DFT results

Sr₃Cu₄Si₄ in Immm / r²SCAN / ε′(633 nm): -1.3 / imaginary permittivity ε″ at 633 nm: 9.1
Ba₃CaS₄ in P4/mmm / r2SCAN+rVV10 / mh* (ab plane): 1.0 m_e / mh* along c: 0.75 m_e
Zr2FeGa3 in P63/mmc / r²SCAN / free-carrier plasma frequency: 2.18 eV / root-mean-square Fermi velocity: 2.40 ×10⁵ m/s / bulk resistivity × electron mean free path: 27.0 ×10⁻¹⁶ Ω m² / minimum plasma frequency: 1.80 eV / maximum Drude plasma frequency: 2.80 eV / resistivity scaling figure of merit ρλ for the best axis: 15.9 ×10⁻¹⁶ Ω m²
Sr₃Pt₄Al₄ in Cmcm / r²SCAN / mean Sr Bader volume: 20.0 Å³ / mean Pt Bader volume: 38.6 Å³ / mean Al Bader volume: 7.8 Å³